r2SCAN+U shifted to the HSE06 gap gives Mg2VO3 [Immm] a refractive index n (λ → ∞) of 1.89, an electronic part of the relative permittivity (εel) of 3.58, an optical constant n at 589 nm of 1.93, an optical birefringence (λ → ∞) of 0.073, a double refraction for 589 nm light of 0.090 and an Abbe value of 35.
r2SCAN shifted to the HSE06 gap gives trigonal As2 Ca1 Ir2 [P3_221] a refractive index n (λ → ∞) of 5.40, an electronic part of the relative permittivity (εel) of 29.1, an optical constant n at 589 nm of 3.83, an optical birefringence (λ → ∞) of 0.546, a double refraction for 589 nm light of 0.991 and a lowest photon energy with direct absorption coefficient α_dir ≥ 1 μm⁻¹ of 0.69 eV.
r2SCAN shifted to the HSE06 gap with spin–orbit coupling gives monoclinic As4 Pa1 Sc1 Sr2 [P2/m] a refractive index n (λ → ∞) of 3.56, an electronic part of the relative permittivity (εel) of 12.7, an optical constant n at 589 nm of 3.62, an optical birefringence (λ → ∞) of 0.356, a double refraction for 589 nm light of 0.559 and a lowest photon energy with direct absorption coefficient α_dir ≥ 1 μm⁻¹ of 0.87 eV.
r2SCAN+U shifted to the HSE06 gap predicts that triclinic Ge4 Mg1 O12 V2 [P1] has a refractive index n (λ → ∞) of 1.82, an electronic part of the relative permittivity (εel) of 3.31, an optical constant n at 589 nm of 1.85, an optical birefringence (λ → ∞) of 0.039, a double refraction for 589 nm light of 0.045 and an Abbe value of 36.
r2SCAN+rVV10 shifted to the HSE06 gap gives C11H17ClPd [P-1] a refractive index n (λ → ∞) of 1.81, an electronic part of the relative permittivity (εel) of 3.29, an optical constant n at 589 nm of 1.86, an optical birefringence (λ → ∞) of 0.141, a double refraction for 589 nm light of 0.171 and an Abbe value of 27.
r2SCAN+rVV10 shifted to the HSE06 gap gives monoclinic Al2 Br6 I2 Pb1 [C2/m] a refractive index n (λ → ∞) of 1.93, an electronic part of the relative permittivity (εel) of 3.71, an optical constant n at 589 nm of 1.99, an optical birefringence (λ → ∞) of 0.131, a double refraction for 589 nm light of 0.155 and an Abbe value of 21.
r2SCAN+rVV10 shifted to the HSE06 gap predicts that monoclinic Br2 Cl3 Tl5 [C2/m] has a refractive index n (λ → ∞) of 2.16, an electronic part of the relative permittivity (εel) of 4.65, an optical constant n at 589 nm of 2.27, an optical birefringence (λ → ∞) of 0.032, a double refraction for 589 nm light of 0.042 and an Abbe value of 13.
r2SCAN+U+rVV10 shifted to the HSE06 gap gives trigonal Br1 I3 Mn2 [P3m1] a refractive index n (λ → ∞) of 2.13, an electronic part of the relative permittivity (εel) of 4.53, an optical constant n at 589 nm of 2.21, an optical birefringence (λ → ∞) of 0.055, a double refraction for 589 nm light of 0.066 and an Abbe value of 20.